First-principles data

compound & symmetry & case & functional & result \\
\hline
cubic Nb$_3$AsN & No. 221 & - & DFT (PBEsol) & lowest optical phonon frequency at Γ (imaginary shown as negative) -39.05 cm⁻¹ \\
monoclinic BiMg$_2$Na$_3$O$_6$ & No. 12 & - & DFT (PBEsol) & lowest optical phonon frequency at Γ (imaginary shown as negative) 150.4 cm⁻¹ \\
cubic InPtTiLi & No. 216 & - & DFT (PBEsol) & lowest optical phonon frequency at Γ (imaginary shown as negative) 160.9 cm⁻¹; average ε$_∞$ 21.38; long-wavelength index of refraction (isotropic average) 4.623; birefringence (n$_e$ − n$_o$) 0.000 \\
δ′-niobium nitride & No. 194 & [1$\bar{1}$00] axis strained uniaxially by -1.5% & r2SCAN meta-GGA & lowest optical phonon frequency at Γ (imaginary shown as negative) 175.4 cm⁻¹ \\
rhombohedral Al$_3$B$_2$NAs$_4$ & No. 160 & - & r2SCAN meta-GGA & lowest optical phonon frequency at Γ (imaginary shown as negative) 63.72 cm⁻¹ \\
orthorhombic Ga$_4$PAsSb$_2$ & No. 25 & - & HSE06 hybrid DFT & lowest optical phonon frequency at Γ (imaginary shown as negative) 53.76 cm⁻¹ \\
tetragonal Sn$_3$IrLa & No. 107 & - & HSE06 hybrid DFT & lowest optical phonon frequency at Γ (imaginary shown as negative) 64.92 cm⁻¹ \\
orthorhombic HfTi$_2$CN$_2$ & No. 44 & - & PET-OMAD-S (machine-learned potential) & lowest optical phonon frequency at Γ (imaginary shown as negative) 192.6 cm⁻¹ \\
LaRh2B2C & I4/mmm & - & MACE-MPA-0 (machine-learned potential) & lowest optical phonon frequency at Γ (imaginary shown as negative) 91.67 cm⁻¹ \\
trigonal Cu$_2$Mg$_2$Ba$_3$As$_4$ & No. 164 & - & PET-OMat-S (machine-learned potential) & lowest optical phonon frequency at Γ (imaginary shown as negative) 44.72 cm⁻¹; directionally averaged lattice thermal conductivity κ$_L$ at room temperature 2.261 W/m-K; phonon thermal conductivity κ$_{ph}$ in the plane normal to c at room temperature 2.312 W/m-K; c-axis component of the lattice thermal conductivity tensor at room temperature 2.158 W/m-K; κ$_l$,avg (300 K, no isotope scattering) 2.281 W/m-K \\
rhombohedral SrKSCl & No. 160 & - & PET-OMat-S (machine-learned potential) & lowest optical phonon frequency at Γ (imaginary shown as negative) 91.87 cm⁻¹; directionally averaged lattice thermal conductivity κ$_L$ at room temperature 2.044 W/m-K; phonon thermal conductivity κ$_{ph}$ in the plane normal to c at room temperature 2.535 W/m-K; c-axis component of the lattice thermal conductivity tensor at room temperature 1.064 W/m-K; κ$_l$,avg (300 K, no isotope scattering) 2.060 W/m-K \\
tetragonal Al$_3$Co$_8$C & No. 89 & at the lattice parameters of W$_8$Al$_3$C & PET-OMat-S (machine-learned potential) & lowest optical phonon frequency at Γ (imaginary shown as negative) -241.7 cm⁻¹ \\